Within GGA-PBEsol, the (0 1 0) MnFe3Co surface (Imm2) (3.5 Å film) is found to have a surface energy of 3.18 J/m².